{"formula": "YCrFeSi2", "sg": "I-4m2", "xc": "r2SCAN", "volume [Å³/atom]": 16}
{"formula": "SrAg2NiF6", "sg": "P21/c", "xc": "r2SCAN+U", "field gradient Vzz (Ag) [×10²¹ V/m²]": -4.21, "field gradient's asymmetry (Ag)": 0.67, "field gradient Vzz (Sr) [×10²¹ V/m²]": 3.16, "field gradient's asymmetry (Sr)": 0.37, "quadrupole coupling size (Sr) [MHz]": 23.3, "highest NQR line (Sr) [MHz]": 3.83}
{"formula": "AuInGa3", "sg": "P2_1/m", "xc": "r2SCAN", "states at Fermi level with spin-orbit coupling [per eV per atom]": 0.35}
{"formula": "YNiAl5", "sg": "P4/mmm", "xc": "r2SCAN", "field gradient Vzz (Y) [×10²¹ V/m²]": 0.66, "field gradient's asymmetry (Y)": 0.00, "field gradient Vzz (Ni) [×10²¹ V/m²]": -0.31, "field gradient's asymmetry (Ni)": 0.00, "quadrupole coupling size (Ni) [MHz]": 1.21, "highest NQR line (Ni) [MHz]": 0.604}
{"formula": "Y6SbTe5", "sg": "C2/m", "xc": "r2SCAN+rVV10", "wavelength (dip in reflectance) [nm]": 560, "reflectance (dip in reflectance) [%]": 13}
{"formula": "33R-SiC", "sg": "R3m", "xc": "r2SCAN", "hole mass (in the ab plane) [m_e]": 1.2, "hole mass (along c) [m_e]": 2.1, "expt.": "SiC (6H, P63mc): hole mass 0.66 m_e (in the basal plane), hole mass 1.85 m_e (along c)"}
{"formula": "La2Y3S4", "sg": "C2/m", "xc": "r2SCAN", "resistivity times mean free path along worst axis [×10⁻¹⁶ Ω m²]": 26.6}
{"formula": "HfZr3W8", "sg": "R3m", "xc": "r2SCAN", "interband ε2 (3 eV)": 19, "interband ε2 (5 eV)": 12}